First-principles data

* reaction SiH3N(CH3)2* → N(CH3)2* + SiH3* on Si-terminated tetragonal MoSi2(112) precovered with 8.1 Cl per nm², A = 1.24 nm²: harmonic transition-state theory on rev-vdW-DF2 (remark: this method missed its lab check on clean surfaces' barriers; the layer has a lower arrangement that the search missed; the surface itself rearranges; the layer rearranges into a higher form than its reference, and a lower one may exist; may include a further rebuilding of the surface; may be too fast, as any rise to the separated fragments isn't counted) log10 of the reactive sticking coefficient at 300 °C, neglecting site blocking by the layer -29.9